First-principles data

crystal  space group  case  functional  remark  result
Cr8 Rh1(101) surface  I4/mmm, no. 139  film thickness 5.4 Å  r2SCAN meta-GGA  -  density of states within about 0.2 eV of the Fermi level 0.977 states/eV per atom
Ca1 Si1 Zn1(11-20) surface  P63/mmc, no. 194  film thickness 6.3 Å  GGA-PBEsol  -  density of states within about 0.2 eV of the Fermi level 0.631 states/eV per atom
Ni2 Pd2 Zn3  R-3m, no. 166  -  HSEsol  -  density of states within about 0.2 eV of the Fermi level 0.323 states/eV per atom
Ir2 Mg1 Zn6(11-20) surface  R-3m, no. 166  film thickness 14.6 Å  HSE06 hybrid DFT  -  density of states within about 0.2 eV of the Fermi level 0.247 states/eV per atom
SrPt2InSb  P21/m  -  r2SCAN+SOC  -  density of states within about 0.2 eV of the Fermi level 0.496 states/eV per atom
Co1 Rh1 Sn1 Zn1  F-43m, no. 216  -  MS-B86bl  -  density of states within about 0.2 eV of the Fermi level 0.434 states/eV per atom; mean Fermi velocity 6.254 10⁵ m/s; spin polarisation near the Fermi level 12.93 %; largest spin moment on one atom 1.162 μB
TiTaNbRu3  P4mm  (110) surface, 4.3 Å film  r2SCAN meta-GGA  -  density of states within about 0.2 eV of the Fermi level 0.773 states/eV per atom
Cr1 V11(010) surface  Cmmm, no. 65  film thickness 6.3 Å  r2SCAN meta-GGA  -  density of states within about 0.2 eV of the Fermi level 1.470 states/eV per atom
Al4 Co1 Cu2  -  film, in (100) orientation,, ~12 Å thick, indexed on the ordered crystal's axes, outermost Al replaced by Sn  GGA-PBEsol  -  density of states within about 0.2 eV of the Fermi level 0.521 states/eV per atom
LaYAgZn  F-43m  -  LDA (VWN)  -  density of states within about 0.2 eV of the Fermi level 1.121 states/eV per atom; mean Fermi velocity 2.912 10⁵ m/s
L12 TaCo3  Pm-3m, no. 221  -  optB88-vdW  -  density of states within about 0.2 eV of the Fermi level 0.946 states/eV per atom; mean Fermi velocity 2.669 10⁵ m/s
Ba2 Pt3(110) surface  Cmce, no. 64  film thickness 7.3 Å  r2SCAN meta-GGA  -  density of states within about 0.2 eV of the Fermi level 0.476 states/eV per atom
Pd1 Zn5(010) surface  Amm2, no. 38  film thickness 5.6 Å  HSE06 hybrid DFT  doubtful  density of states within about 0.2 eV of the Fermi level 0.335 states/eV per atom
SrYZn2Ga2  P-3m1  (11-20) surface, 8.9 Å film  r2SCAN meta-GGA  -  density of states within about 0.2 eV of the Fermi level 0.571 states/eV per atom
Ge1 Hf2  I4/mcm, no. 140  -  r2SCAN meta-GGA  -  density of states within about 0.2 eV of the Fermi level 0.364 states/eV per atom
Mo6 Nb1 V2 W3(010) surface  Cmmm, no. 65  film thickness 9.4 Å  GGA-PBEsol  -  density of states within about 0.2 eV of the Fermi level 0.998 states/eV per atom
CuSn2  Fm-3m  -  HSEsol  doubtful  density of states within about 0.2 eV of the Fermi level 0.425 states/eV per atom; mean Fermi velocity 12.56 10⁵ m/s
In5 Sr1  Cmmm, no. 65  -  HSE06 hybrid DFT  -  density of states within about 0.2 eV of the Fermi level 0.336 states/eV per atom
Co2 La1 Y1(010) surface  Amm2, no. 38  film thickness 8.0 Å  HSE06 hybrid DFT  -  density of states within about 0.2 eV of the Fermi level 0.358 states/eV per atom
In3 Zr1(100) surface  I4/mmm, no. 139  film thickness 8.4 Å  GGA-PBEsol  -  density of states within about 0.2 eV of the Fermi level 0.783 states/eV per atom
Co4 Ge4 Sc1 Sn2(001) surface  I-42m, no. 121  film thickness 12.4 Å  HSE06 hybrid DFT  -  density of states within about 0.2 eV of the Fermi level 0.342 states/eV per atom
Co4 Fe5 Pd1  P4/m, no. 83  -  GGA-PBEsol  -  density of states within about 0.2 eV of the Fermi level 0.933 states/eV per atom; spin polarisation near the Fermi level -68.89 %; shear modulus (Hill average) 62.95 GPa; Young's modulus (Hill average) 171.3 GPa; elastic constant C11 316.4 GPa; elastic constant C12 120.5 GPa
MnAuAg  I4mm  (100) surface, 8.3 Å film  HSE06 hybrid DFT  -  density of states within about 0.2 eV of the Fermi level 0.332 states/eV per atom; spin polarisation near the Fermi level -25.03 %; largest spin moment on one atom 4.584 μB
FeGe2  -  (100) film, about 9 Å thick, with Si for the outermost Ge  r2SCAN meta-GGA  -  density of states within about 0.2 eV of the Fermi level 0.495 states/eV per atom; spin polarisation near the Fermi level -24.02 %; largest spin moment on one atom 2.338 μB